Within r²SCAN + T-matrix and Boltzmann transport, chromium incorporated on the carbon sublattice (Cr(C)) in 4H-silicon carbide (4H polytype, quasi-cubic (k) C site, charge +1, 3 unpaired electrons, Cr relaxed off the site, like an interstitial beside a vacancy, no free-carrier scattering, averaged over directions) (remark: this method missed its lab check on dopants that give free carriers; the defect's scattering is probably a little low; leaves out scattering by the defect's spin or reorientation) is found to have a κ_ph (T = 300 K, n_def = 1 × 10¹⁷ cm⁻³) of 426 W m⁻¹ K⁻¹, a lattice thermal conductivity at 300 K for a defect concentration of 1 × 10¹⁸ cm⁻³ of 404 W m⁻¹ K⁻¹, a κ_ph (T = 300 K, n_def = 1 × 10¹⁹ cm⁻³) of 304 W m⁻¹ K⁻¹ and a phonon thermal conductivity at 300 K and a defect density of 1 × 10²⁰ cm⁻³ of 153 W m⁻¹ K⁻¹.